{"compound": "tetragonal WSi2", "space_group": "I4/mmm", "method": "DFT-LDA", "heat of formation [eV/atom]": -0.44, "lab value": "formation enthalpy -92 kJ/mol (MoSi2-type, C11b, 298 K)"}